Calculated properties

According to PBEsol on HSE06 geometries, K on Al's site in wurtzite AlN (P63mc) (charge -1, spin 1/2, about Cs symmetry, nucleus: Al with 4 N at 1.88 to 1.91 Å, 3.19 Å from the atom with the most spin) (remark: the isotropic part lacks core polarization) has an isotropic component of the aluminum-27 hyperfine interaction of 0.56 MHz and a ²⁷Al anisotropic hyperfine constant b (A∥ = a + 2b) of 0.61 MHz. According to DD-PBE0 on HSE06 geometries, Cl on O's site next to Zn on Al's site in alpha-Al2O3 (R-3c) (charge +1, spin 1/2, about C1 symmetry, nucleus: Al with 6 O at 1.85 to 1.96 Å, 1.96 Å from the atom with the most spin) (remark: the isotropic part lacks core polarization) has an isotropic component of the aluminum-27 hyperfine interaction of -15.4 MHz and a ²⁷Al anisotropic hyperfine constant b (A∥ = a + 2b) of 0.96 MHz.